Q: What does r²SCAN+U give for Ba3CrO5 in I4/mcm?
A: The ab-plane hole mass is 23 m₀ and the effective hole mass along the crystallographic c axis is 16 m₀.

Task: estimate the r²SCAN+U result for ZnNiSnO$_{9}$P$_{2}$ in Pnma, orthorhombic.
Answer: hole effective mass along the b axis 1.2 m₀ and hole eff. mass (a direction) 21 m₀

Q: What does r²SCAN+rVV10 give for CsHF in I4/mmm, tetragonal?
A: The ab-plane hole mass is 1.6 m₀.

Q: What does r²SCAN+rVV10 give for GaSnBrCl4 in C2/m?
A: The hole effective mass along the b axis is 0.75 m₀, the hole effective mass m$_{h}$* at 7° from [001] is 1.3 m₀ and the valence-band hole effective mass at an angle of 7° to the reciprocal axis a* is 3.6 m₀.